According to r²SCAN+rVV10, one Cl2 molecule in a-SiCN:H with 39 at.% H (modeled as Si36N22C28H54) (most stable site in a single supercell, center 2.8 Å from the nearest unperturbed host atom, shortest guest–host distance d(Cl–N) = 2.21 Å, static) (remark: the glass is a bond-switching model; for the intact gas, which may also react with the glass; the gas is partly an ion, which semilocal DFT favours) has a highest harmonic normal-mode frequency of the gas species with the glass network fixed of 300 cm-1, a 2nd highest harmonic frequency from the guest-only partial Hessian of 190 cm-1, an ω_harm of the guest (3rd highest mode, fixed host) of 180 cm-1, a 4th highest harmonic frequency from the guest-only partial Hessian of 130 cm-1, a 5th highest harmonic frequency from the guest-only partial Hessian of 70 cm-1 and a 6th highest harmonic frequency from the guest-only partial Hessian of 40 cm-1.
According to r²SCAN+rVV10, one H2 molecule in C96H54 model of a-C:H at 36 at% H (site of lowest insertion energy in one supercell, nearest atom of the unperturbed glass 2.8 Å from its center, tightest contact H–H 2.56 Å, thermal motion neglected) (remark: the glass is a bond-switching model) has a highest harmonic normal-mode frequency of the gas species with the glass network fixed of 4340 cm-1, a 2nd highest harmonic frequency from the guest-only partial Hessian of 160 cm-1 and an ω_harm of the guest (3rd highest mode, fixed host) of 150 cm-1.
According to r²SCAN+rVV10, one HCl molecule in low-k organosilicate glass (SiCOH) with a 2:3 CH3:Si ratio (Si27C18O45H54 supercell) (TS at the bottleneck of a single cell, center 2.34 Å from the nearest atom of the guest-free glass, closest contact d(H···H) = 1.97 Å) (remark: the glass is a bond-switching model; one of the path's saddles is unconfirmed, so the barrier may be too low; a lower path may be missing; the top is approximate, as no saddle converged) has a highest harmonic normal-mode frequency of the gas species with the glass network fixed of 2910 cm-1, a 2nd highest harmonic frequency from the guest-only partial Hessian of 230 cm-1, an ω_harm of the guest (3rd highest mode, fixed host) of 180 cm-1, a 4th highest harmonic frequency from the guest-only partial Hessian of 100 cm-1 and a 5th highest harmonic frequency from the guest-only partial Hessian of 70 cm-1.
According to r²SCAN+rVV10, one triplet O2 molecule in densified amorphous SiO2 (at one cell's bottleneck, in a ring of 9 Si and 9 O atoms, centred 2.08 Å from the nearest atom of the undisturbed glass, closest contact O to O 2.34 Å, at the transition state) (remark: the glass is a bond-switching model; the search can miss sites where the gas takes an electron or reacts; a lower path may be missing) has a highest harmonic normal-mode frequency of the gas species with the glass network fixed of 1610 cm-1, a 2nd highest harmonic frequency from the guest-only partial Hessian of 350 cm-1, an ω_harm of the guest (3rd highest mode, fixed host) of 290 cm-1, a 4th highest harmonic frequency from the guest-only partial Hessian of 220 cm-1 and a 5th highest harmonic frequency from the guest-only partial Hessian of 200 cm-1.
At the r²SCAN+rVV10 level, one N2 molecule in amorphous SiN:H containing 20 at.% hydrogen (modeled as Si44N62H26) (at one cell's bottleneck, in a ring of 7 Si and 7 N atoms, centred 1.82 Å from the nearest atom of the undisturbed glass, closest contact N to H 2.21 Å, at the transition state) (remark: the glass is a bond-switching model; for the intact gas, which may also react with the glass) shows a highest harmonic normal-mode frequency of the gas species with the glass network fixed of 2340 cm-1, a 2nd highest harmonic frequency from the guest-only partial Hessian of 460 cm-1, an ω_harm of the guest (3rd highest mode, fixed host) of 330 cm-1, a 4th highest harmonic frequency from the guest-only partial Hessian of 280 cm-1 and a 5th highest harmonic frequency from the guest-only partial Hessian of 160 cm-1.
According to r²SCAN+rVV10, one Ar atom in glassy Al3O3N (at one cell's bottleneck, in a ring of 5 Al, 1 N and 4 O atoms, centred 0.71 Å from the nearest atom of the undisturbed glass, closest contact Ar to Al 2.36 Å, at the transition state) (remark: a learned potential made the glass; bonds of the glass change; one of the path's saddles is unconfirmed, so the barrier may be too low) has a highest harmonic normal-mode frequency of the gas species with the glass network fixed of 360 cm-1 and a 2nd highest harmonic frequency from the guest-only partial Hessian of 260 cm-1.
According to r²SCAN+rVV10, one CH4 molecule in hydrogenated amorphous silicon carbide (SiC:H) with 42% H (modelled as Si40C44H60) (at one cell's lowest site, centred 2.2 Å from the nearest atom of the undisturbed glass, closest contact H to H 1.89 Å, at rest) (remark: the glass is a bond-switching model) has a 13th highest harmonic frequency from the guest-only partial Hessian of 230 cm-1, a 14th highest harmonic frequency from the guest-only partial Hessian of 150 cm-1 and a 15th highest harmonic frequency from the guest-only partial Hessian of 120 cm-1.
According to r²SCAN+rVV10, one H2 molecule in amorphous Al2SiO5 (at one cell's bottleneck, in a ring of 3 Al, 3 Si and 6 O atoms, centred 1.82 Å from the nearest atom of the undisturbed glass, closest contact H to O 2.24 Å, at the transition state) (remark: a learned potential made the glass; bonds of the glass change) has a highest harmonic normal-mode frequency of the gas species with the glass network fixed of 4460 cm-1, a 2nd highest harmonic frequency from the guest-only partial Hessian of 950 cm-1, an ω_harm of the guest (3rd highest mode, fixed host) of 640 cm-1, a 4th highest harmonic frequency from the guest-only partial Hessian of 580 cm-1 and a 5th highest harmonic frequency from the guest-only partial Hessian of 370 cm-1.
At the r²SCAN+rVV10 level, one NH3 molecule in organosilicate glass (SiCOH) with 25% of its bridges as Si-CH2-Si (Si32C16O48H32 model) (saddle point at the diffusion bottleneck in one simulation cell, ring of 9 Si + 3 C + 6 O, center 2.07 Å from the nearest unperturbed host atom, closest contact d(H–O) = 1.94 Å) (remark: the glass is a bond-switching model) shows a 7th highest harmonic frequency from the guest-only partial Hessian of 390 cm-1, a 8th highest harmonic frequency from the guest-only partial Hessian of 320 cm-1, a 9th highest harmonic frequency from the guest-only partial Hessian of 270 cm-1, a 10th highest harmonic frequency from the guest-only partial Hessian of 220 cm-1 and a 11th highest harmonic frequency from the guest-only partial Hessian of 140 cm-1.
At the r²SCAN+rVV10 level, one CH4 molecule in PSG with a 1:8 P:Si atomic ratio (modeled as Si32P4O74) (saddle point at the diffusion bottleneck in one simulation cell, ring of 9 Si + 1 P + 10 O, center 2.23 Å from the nearest unperturbed host atom, closest contact d(H–O) = 2.01 Å) (remark: the glass is a bond-switching model) shows a 7th highest harmonic frequency from the guest-only partial Hessian of 1370 cm-1, a 8th highest harmonic frequency from the guest-only partial Hessian of 1330 cm-1, a 9th highest harmonic frequency from the guest-only partial Hessian of 1330 cm-1, a 10th highest harmonic frequency from the guest-only partial Hessian of 510 cm-1, a 11th highest harmonic frequency from the guest-only partial Hessian of 480 cm-1 and a 12th highest harmonic frequency from the guest-only partial Hessian of 390 cm-1.
According to r²SCAN+rVV10, one NO molecule in H-free amorphous silicon oxycarbide with 9 at.% C (Si42C10O64 model) (most stable site in a single supercell, center 3.09 Å from the nearest unperturbed host atom, shortest guest–host distance d(N–O) = 2.90 Å, static) (remark: the glass is a bond-switching model; the search can miss sites where the gas takes an electron or reacts) has a highest harmonic normal-mode frequency of the gas species with the glass network fixed of 2000 cm-1, a 2nd highest harmonic frequency from the guest-only partial Hessian of 130 cm-1, an ω_harm of the guest (3rd highest mode, fixed host) of 100 cm-1, a 4th highest harmonic frequency from the guest-only partial Hessian of 70 cm-1, a 5th highest harmonic frequency from the guest-only partial Hessian of 60 cm-1 and a 6th highest harmonic frequency from the guest-only partial Hessian of 40 cm-1.
At the r²SCAN+rVV10 level, one H2 molecule in amorphous organosilicate dielectric (SiCOH) containing one -CH3 group per silicon atom (simulated as Si22C22O33H66) (site of lowest insertion energy in one supercell, nearest atom of the unperturbed glass 2.7 Å from its center, tightest contact H–H 2.46 Å, thermal motion neglected) (remark: the glass is a bond-switching model) shows a highest harmonic normal-mode frequency of the gas species with the glass network fixed of 4350 cm-1, a 2nd highest harmonic frequency from the guest-only partial Hessian of 230 cm-1, an ω_harm of the guest (3rd highest mode, fixed host) of 220 cm-1, a 4th highest harmonic frequency from the guest-only partial Hessian of 140 cm-1 and a 5th highest harmonic frequency from the guest-only partial Hessian of 130 cm-1.
At the r²SCAN+rVV10 level, one triplet O2 molecule in Si40O40N18C10H14 model of amorphous SiOCN with 11 at.% hydrogen (at one cell's bottleneck, in a ring of 10 Si, 4 C and 6 O atoms, centred 1.34 Å from the nearest atom of the undisturbed glass, closest contact O to H 2.14 Å, at the transition state) (remark: the glass is a bond-switching model; the search can miss sites where the gas takes an electron or reacts; the barrier is only a lower bound for its path) shows a highest harmonic normal-mode frequency of the gas species with the glass network fixed of 1610 cm-1, a 2nd highest harmonic frequency from the guest-only partial Hessian of 230 cm-1, an ω_harm of the guest (3rd highest mode, fixed host) of 190 cm-1, a 4th highest harmonic frequency from the guest-only partial Hessian of 150 cm-1 and a 5th highest harmonic frequency from the guest-only partial Hessian of 140 cm-1.
According to r²SCAN+rVV10, one NH3 molecule in amorphous SiO2 with one OH group to six Si (modelled as Si36O75H6) (at one cell's bottleneck, in a ring of 10 Si and 10 O atoms, centred 2.37 Å from the nearest atom of the undisturbed glass, closest contact H to O 1.88 Å, at the transition state) (remark: the glass is a bond-switching model; a lower path may be missing) has a highest harmonic normal-mode frequency of the gas species with the glass network fixed of 3580 cm-1, a 2nd highest harmonic frequency from the guest-only partial Hessian of 3550 cm-1, an ω_harm of the guest (3rd highest mode, fixed host) of 3460 cm-1, a 4th highest harmonic frequency from the guest-only partial Hessian of 1670 cm-1, a 5th highest harmonic frequency from the guest-only partial Hessian of 1650 cm-1 and a 6th highest harmonic frequency from the guest-only partial Hessian of 1180 cm-1.
At the r²SCAN+rVV10 level, one CO2 molecule in a-SiCN:H with 21 at.% H (modeled as Si46N32C26H28) (most stable site in a single supercell, center 2.44 Å from the nearest unperturbed host atom, shortest guest–host distance d(C–H) = 2.52 Å, static) (remark: the glass is a bond-switching model; for the intact gas, which may also react with the glass) shows a highest harmonic normal-mode frequency of the gas species with the glass network fixed of 2400 cm-1, a 2nd highest harmonic frequency from the guest-only partial Hessian of 1350 cm-1, an ω_harm of the guest (3rd highest mode, fixed host) of 630 cm-1, a 4th highest harmonic frequency from the guest-only partial Hessian of 610 cm-1, a 5th highest harmonic frequency from the guest-only partial Hessian of 140 cm-1 and a 6th highest harmonic frequency from the guest-only partial Hessian of 100 cm-1.
According to r²SCAN+rVV10, one H2O molecule in amorphous SiO_x network with stoichiometry x = 1.5 (represented by Si44O66) (at the TS, bottleneck of one cell, ring = 10 Si + 9 O, d(bottleneck center–nearest atom) = 2.52 Å in the unperturbed host, guest–host d_min = 1.76 Å for H···O) (remark: the glass is a bond-switching model) has a 7th highest harmonic frequency from the guest-only partial Hessian of 230 cm-1 and a 8th highest harmonic frequency from the guest-only partial Hessian of 180 cm-1.